Simulation summary

Crystal  Case  Method  Remark  Lattice strain along c if the cell were freed [%]  Lattice strain perpendicular to c if the cell were freed [%]  Linear lattice strain per dopant density [Å³]  Theoretical change in the band gap from the dopants' lattice strain alone [eV]
P-4m2 Si3Ge with 3.8×10²⁰ Pb atoms/cm³ occupying 1.04% of the Si positions  ordered alloy, periodic neutral dopants, site beside 2 Si and 2 Ge, undoped r2SCAN lattice, site symmetry mm2  DFT (r2SCAN)  not checked against measurements; another form is close in energy, and other methods may prefer it  0.192  0.191  5.09  0.013